{"formula": "clean (0001)-oriented α-Al2O3 surface", "case": "reacted WCl6 (split into Cl5OW (with O from the slab, on Al) and Cl (on Al)), coverage 0.73 per nm²", "xc": "r²SCAN on r²SCAN+rVV10 geometries", "remark": "other products may be lower", "adsorbate-induced vacuum level shift relative to the adsorbate-free surface [eV]": 0.60}